First-principles data

According to HSE06, the Nd1 S2 Tl1(11-20) surface (R-3m) (4.1 Å film) (remark: doubtful) has a theoretical E_gap of 2.86 eV.

According to HSE06, the (001) surface of Y2GaTe (Cmcm) (10.3 Å film) has a N(E) within ~0.2 eV of EF of 0.542 states/eV per atom.

According to r²SCAN+rVV10, the Cu_i (q = 0) defect in germanium dioxide (GeO2) (Ima2) (36-atom cell, Ge-rich) has an E_form of 2.67 eV.

At the r²SCAN+D3(BJ) level, the Ba3 Ge2 Mg1(100) surface (Ibam) (11.5 Å film) shows a surface formation energy of 0.77 J m⁻².